Calculated properties

compound  space group  system  method  remark  result
amorphous ternary oxide containing indium and gallium in a mole ratio of 2 to 1  -  O atom (bonded to 2 In and 1 Ga; 2.87 Å from the defect) (the higher in coupling of 2 such) at interstitial H (charge -1; as H on metal; nearest metals Ga at 1.6 Å, In at 2.1 Å, In at 2.6 Å, In at 3.2 Å and In at 3.5 Å)  HSE06 on r²SCAN geometries  such values missed their lab check; a learned potential made the glass; usually not the lowest form at this charge  ¹⁷O quadrupole coupling constant (C_Q) 5.46 MHz
subsurface interstitial Cl under the Si/Ti-terminated Ti5Si3(0001) surface  -  2.1 Cl atoms/nm², most stable site 2.15 to 4.3 Å deep  rev-vdW-DF2  -  h_Cl above the clean-surface top atomic plane -3.80 Å; d_min(Cl–Ti) 2.37 Å; q_Bader(Cl) -1.05 e
reaction TiCp2* + H* → Ti(Cp)* + CpH* on Si-terminated C49-TiSi2(021) (axes a < c < b)  -  -  RPBE//rev-vdW-DF2  the surface itself rearranges; the saddle is only one stage's, and another may be higher; DFT didn't follow the whole path  E_a relative to separately adsorbed reactants 1.00 eV
4H-SiC(0001), with one H on each top Si atom  -  band of the symmetric Hf-N stretch of N bonded to two C and Hf (mixed with the rock of CH3 bonded to N; symmetric N-C stretch of CH3 bonded to N; one mode per cell) at the reacting site after the step Si-H* + Hf(NMe2)4 → Si-Hf(NMe2)3* + HNMe2, 1.0 nm² cell  GGA-PBEsol  not checked against measurements; the product may have lower forms  IR band intensity per simulation cell (electric field along the surface normal) 1.3 km/mol
alpha-quartz SiO2  P3221  C on Si's site next to Hf on Si's site, charge +1, spin 1/2, about C1 symmetry, nucleus: C with 3 O at 1.25 to 1.30 Å, part of the defect, 2.6 Å from the atom with the most spin  r²SCAN on HSE06 geometries  in a test radical the isotropic part was over 25% off the all-electron value  isotropic HFCC for ¹³C -0.37 MHz; anisotropic ¹³C HFC A_aniso (A∥ = A_iso + 2A_aniso) 1.02 MHz
GaAs(110) (initially clean) + 6.7 HCl(ads) per nm²  -  A = 1.35 nm² per surface cell  r²SCAN+rVV10  a rebuilt layer, which a real surface needn't reach; from a provisional projection  bond-averaged ICOHP before surface treatment for the retained back bonds to gallium of a raised surface arsenic atom binding 2 added H -5.55 eV; mean ICOHP per surviving As–Ga back bond on the modified surface (lifted surface As bonded to 2 of the added H atoms) -4.79 eV
amorphous In-Ga-Zn-O (In:Ga:Zn = 1:3:6)  -  O atom (bonded to 2 In and 2 Zn; 3.47 Å from the defect) at interstitial H (charge -1; as a hydroxyl; nearest metals Zn at 2.5 Å, Ga at 2.5 Å, Zn at 2.5 Å, Ga at 2.7 Å and Zn at 3.0 Å)  HSE06 on r²SCAN geometries  such values missed their lab check; a learned potential made the glass; metals trap two of the electrons, and in HSE06 such forms are almost never as stable as charge +1; includes a lasting rearrangement of the glass  ¹⁷O quadrupole coupling constant (C_Q) -2.86 MHz
IrH(PF₃)₄* → Ir(PF₃)₄* + H* on Ir(111) precovered with 5.0 O/nm²  -  lateral cell area: 1.61 nm²  r²SCAN+rVV10//rev-vdW-DF2  the same calculation in rev-vdW-DF2 missed its lab check on clean surfaces' barriers; the saddle is mainly another motion than the bond's breaking  activation barrier relative to the adsorbed reactant 0.05 eV